Crystal & Space group & System & Method & Ca solution energy E_sol [eV] & Solution enthalpy ΔH_sol of Ca at the solid solubility limit [eV] & Ca solute misfit volume ΔV [Å³] \\
\hline
ScTi9N9 & No. 2 & isolated Ca solute atom & r²SCAN & 1.06 & 1.06 & 3.9 \\